Compound, Space group, Functional, Remark, Result
BaSr₃Ca₄Sb₄, "Amm2, #38", r²SCAN, doubtful: the gap is so narrow that the bands may be inverted, mean electron effective mass 0.28 m_e
Lu2Cl3I3, P-6, PET-MAD-S 1.6 (machine-learned potential), -, elastic constant C44 12.14 GPa; Poisson's ratio (Hill average) 0.246